First-principles data

Formula	Symmetry	System	Theory	Remark	Result
alpha-Al2O3	R-3c	Mn on the Al site, charge +1, spin 3/2, about C3 symmetry, nucleus: Al with 6 O at 1.85 to 1.97 Å, 3.49 Å from the atom with the most spin, mean of 3 alike	DD-PBE0 on HSE06 geometries	-	site spin magnetisation (Voronoi-cell integration) 0.001 electrons
free-standing 1T-SnS2 monolayer with In at the S site	-	-	r²SCAN+rVV10 + SOC	the same atoms are lower as another defect; such values missed their lab check	donor level (+1/0) above Ev 1.38 eV; donor level (+1/0) below Ec 0.57 eV; ε(+1/0) − E_vac -5.73 eV; acceptor level (0/-1) above Ev 1.87 eV; acceptor level (0/-1) below Ec 0.09 eV; ε(0/-1) − E_vac -5.24 eV
reaction Al(CH3)2Cl* → Al(CH3)Cl* + CH3* on Al/Sc-terminated Al3Sc(111) precovered with 2.5 (MeCp) per nm²	-	simulation cell of 2.03 nm² in the surface plane	r²SCAN+rVV10//rev-vdW-DF2	the same calculation in rev-vdW-DF2 missed its lab check on clean surfaces' barriers; the surface itself rearranges; the layer rearranges into a higher form than its reference, and a lower one may exist; may include a further rebuilding of the surface; any barrier to entering the layer is left out	saddle-point energy with respect to the gaseous reactant -0.45 eV
gaseous MoH5	-	name: molybdenum pentahydride	binary-encounter-Bethe (BEB) theory on G0W0 levels//ωB97X-D3(BJ)	not checked against measurements	maximum total electron ionization cross section σ_max 8.38 Å²; electron energy E_max at peak ionization cross section 64 eV
orthorhombic Sb2Se3	Pnma	interstitial Mg	DD-RSH-CAM	-	d_min(Mg–Se), q = +2 2.53 Å
Pt at the coincidence interface of Cu(111) with Si-terminated 3C-SiC(111)	-	one solute atom per 0.72 nm², matched at 13:9 surface cells, rotated by 13.9°, SiC strained by -1.4% and -1.4%	r²SCAN	this method missed its lab check; an idealized interface, with no sites tried inside the SiC; the conductor would break within itself first; includes a transfer of charge that parted faces wouldn't have	effect of solute on work of separation, per solute atom, Rice-Wang (positive = cohesion-enhancing, negative = embrittling), SiC-side fracture surface carrying the solute -0.14 eV; ΔW_sep (solute on the SiC fracture surface) -0.03 J m⁻²
the transition state of the gas-phase ligand exchange MoO2(acac)2 + Al(CH3)2Cl → MoO2(acac)Cl + Al(acac)(CH3)2	-	singlet path; acac: acetylacetonate	ωB97X-D3(BJ)	-	r_Mo–O (breaking bond) 2.64 Å; Mayer bond order (MBO) of the Mo–O bond being broken 0.16; r_Al–Cl (breaking bond) 2.98 Å; Mayer bond order (MBO) of the Al–Cl bond being broken 0.10; Mo-Cl distance (forming bond) 2.35 Å; Mayer bond order (MBO) of the Mo–Cl bond being formed 0.91
α-cristobalite SiO2(101) with 4.9 single silanols per nm²	-	reaction Si-O-H* + SiH(NMe2)3 → Si-O-SiH(NMe2)2* + HNMe2 (next cycle's ligand exchange; following O-H* + SiCl4 → O-SiCl3* + HCl and then O-SiCl3* + H2O → O-SiCl2(OH)* + HCl and then O-SiCl2(OH)* + H2O → O-SiCl(OH)2* + HCl and then O-SiCl(OH)2* + H2O → O-Si(OH)3* + HCl; the grafted Si is bonded to one O of the surface), 1.63 nm² cell	r²SCAN+rVV10	-	top of the slab's occupied states referenced to vacuum before the step -7.95 eV; slab LUMO energy relative to vacuum before the reaction step -1.39 eV; ε_HOMO of the product slab relative to the vacuum level after removal of any volatile product -5.37 eV; lowest unoccupied orbital energy of the slab on the vacuum scale after the step, once any gaseous product has left -1.49 eV
the reaction CH2N* → CH2* + N* on Al-terminated Ni2Al3(10-11)	-	-	optB88-vdW//rev-vdW-DF2	not checked against measurements	ΔrE for separately adsorbed species -1.28 eV
the reactant complex of the gas-phase protolysis TaH2(CH3O)Cp2 + CH3OH → TaH(CH3O)2Cp2 + H2	-	singlet	ωB97X-D3(BJ)	-	Ta–H distance (bond broken in the reaction) 1.76 Å; Ta-H Mayer bond order (bond broken by the reaction) 0.93; H–O distance (bond broken in the reaction) 0.99 Å; H-O Mayer bond order (bond broken by the reaction) 0.90; distance between the Ta and O atoms that become bonded in the reaction 3.74 Å; MBO of the Ta–O bond that forms in the reaction 0.06
Cl-modified NiAl(110) (4.3 Cl nm⁻² added to the bare surface)	-	recoil ejection of Al from the surface, kick along the outward normal to the Al atom, which has 6 Al-Ni, 4 Al-Al and 1 Al-Cl bonds to the surface and lies 1.92 Å below the highest atom, 0.92 nm² cell at 0 K, one trajectory after a recoil of 9.264 eV	r²SCAN molecular dynamics	-	upward displacement of the Al atom at 62.24 fs 3.51 Å; upward displacement of the Al atom at 75.4 fs 4.03 Å; upward displacement of the Al atom at 89.4 fs 4.53 Å; upward displacement of the Al atom at 104.1 fs 5.00 Å; upward displacement of the Al atom at 121.49 fs 5.51 Å; upward displacement of the Al atom at 141.69 fs 6.06 Å
cubic AsB	-	Si–H complex (Si_B–H_i), charge 0, C3v symmetry, local vibrational mode: the highest of 4, mainly a stretch of Si-H	r²SCAN	-	harmonic vibrational frequency 1911 1/cm; vibrational wavenumber in the harmonic approximation using a cell with 64 sites and a single k point 1911 1/cm; wavenumber ν̃ in the harmonic approximation for ²H on the defect's H site 1367 1/cm; harmonic LVM frequency ω with one ³⁰Si instead of ²⁸Si at a distance of 1.53 Å from the defect H atom 1910 1/cm
Sr-Ta co-doped Pbcn HfO2 (6.25 cat.% Sr, 12.5 cat.% Ta)	-	0 GPa, Hf26Ta4Sr2O64 quasirandom supercell, single configuration	r²SCAN+rVV10	-	effective coordination number around O 2.8; d_mean(O), bond length 2.070 Å
β-Si3N4(0001) covered with NH2 (6.0 nm⁻²) and NH (6.0 nm⁻²)	-	band of the wag of NH2 bonded to Hf and Si (mixed with the skeletal bend at Si bonded to four N; the lower in wavenumber of 2 such; one mode per cell) at the reacting site before the step N-H* + N-Hf(NH2)3* → (N)2Hf(NH2)2* + NH3 (earlier: HfCl4 binds at N-H and loses Cl as HCl, then NH3 replaces the grafted group's Cl with NH2, releasing HCl (three times)), lateral cell size 1.5 nm²	rev-vdW-DF2	not checked against measurements; less sure, as it couples to atoms that were held	IR intensity per cell with the field normal to the surface 5.0 km/mol
wurtzite AlN	P63mc	B on Al's site next to Be on Al's site, charge 0, spin 1/2, about C1 symmetry	DD-PBE0 on HSE06 geometries	-	total aluminum spin population 0.01 electrons; total boron spin population -0.01 electrons; total beryllium spin population 0.01 electrons; total nitrogen spin population 0.99 electrons
interstitial F in the subsurface of Si/Ti-terminated Ti5Si3(0001)	-	2.1 F nm⁻², minimum-energy subsurface site no deeper than 2.15 Å	rev-vdW-DF2	this method missed its lab check on pure metals; not fully relaxed	absorption energy of fluorine with respect to gaseous HF minus half a molecule of H2 (negative values are exothermic) -1.25 eV
zinc-blende AsGa	F-43m	As–Ga complex (As_Ga–Ga_As), charge -1, spin 1/2, about C3v symmetry, nucleus: Ga with 4 As at 2.45 to 2.46 Å, 6.11 Å from the atom with the most spin, mean of 6 alike	HSE	this charge is never the stable one; the isotropic part lacks core polarization	isotropic hf interaction constant a of ⁶⁹Ga 66.6 MHz; dipolar hyperfine coupling T(⁶⁹Ga) (A∥ = A_iso + 2T) 1.65 MHz
3-atom Fe cluster on the Co(0001) surface	-	lowest-energy isomer identified, without surface reaction	RPBE	the same calculation in r2SCAN+rVV10 missed its lab check	−E_form per atom of the adsorbed cluster, relative to isolated adatoms (positive = stable) 0.19 eV; single-atom removal energy, referenced to an isolated adatom on the surface 0.42 eV; energy per metal atom referenced to the bulk phase of the metal 0.65 eV; Eb/n relative to isolated gas-phase atoms (positive = bound) 3.62 eV
tetragonal (P42/nmc) Hf0.5Zr0.5O2 with N on 3.12% of the anion sites and compensating vacancies on 1.56% of the O sites	-	clamped to the polar phase's (111) plane at -2% biaxial strain, in its own lowest orientation, one quasi-random Hf16Zr16O61N2 cell	LDA	not checked against measurements; the tetragonal cell is distorted, and is tetragonal only on average	⟨ε∞⟩ 5.49
HCO on CH2CHCH2/Mo(321) at a precoverage of 2.7 CH2CHCH2/nm²	-	simulation cell of 1.11 nm² in the surface plane	rev-vdW-DF2	-	net QTAIM charge on the adsorbate -1.08 e; ΔΦ (after minus before adsorption) 0.07 eV; harmonic ν_max of the adsorbate 2878 1/cm
amorphous In-Ga-Zn oxide (In:Ga:Zn = 3:2:1)	-	In atom (bonded to 6 O; 3.88 Å from the defect) at an O vacancy with one H 2.3 Å away (charge -1; as H on metal; the missing O was bonded to 2 In and 2 Ga; the metals nearest to the vacant site are In at 1.8 Å, Ga at 2.2 Å, In at 2.4 Å, Ga at 2.4 Å and In at 2.8 Å)	LAK on r²SCAN geometries	such values missed their lab check, which had only other elements; a learned potential made the glass; metals trap two of the electrons, and in HSE06 such forms are almost never as stable as charge +1	quadrupole coupling constant C_Q of ¹¹⁵In 245 MHz
argutite (GeO2)	-	S on the O site, charge-neutral	r²SCAN + T-matrix	not checked against measurements	lowest resonance frequency of phonon scattering from scattering phase shifts, sharp and broad resonances alike 3.1 THz
O vacancy with 2 H atoms added near the interface between GeO2 and Ge(001)	-	a-GeO2 side of interface 1, d = 0.4 Å	HISS	one site in one model; not checked against measurements	passivation energy gain relative to 2 free H atoms (positive = bound), for charge +2 both with and without the added atoms 5.84 eV; passivation energy gain relative to 2 free H atoms (positive = bound), for charge +1 both with and without the added atoms 5.05 eV; passivation energy gain relative to 2 free H atoms (positive = bound), for charge 0 both with and without the added atoms 5.30 eV; binding energy relative to 2 atomic H (positive if bound), EF = 0 at the Ge VBM 5.56 eV; Eb relative to 2 isolated H atoms (Eb > 0 if bound), EF at midgap of Ge 5.30 eV; Eb(2 H), free-atom reference, positive if bound, EF at EC(Ge) 5.30 eV
CH3O on O/Ru(10-15) at an O precoverage of 8.9 atoms/nm²	-	simulation cell of 1.35 nm² in the surface plane	rev-vdW-DF2	this method missed its lab check on clean surfaces; the layer rearranges into a higher form than its reference, and a lower one may exist; the search may have missed a lower arrangement of the layer	formation energy E_f with respect to gaseous CH4, H2O and H2 0.55 eV; change in adsorption energy relative to the clean surface (positive = weaker binding) 0.58 eV